First-principles data

[HSE06//r²SCAN+rVV10] Br/Si(100), coverage 5.1 Br nm⁻², adsorbed on the clean p(2×2) buckled-dimer reconstruction, removal of one surface atom as SiBr4(g), 1.18 nm^2 surface supercell (remark: not checked against measurements; an upper bound): ΔE_rem (minimum over sites found, any ligands supplied by the surface) = 5.78 eV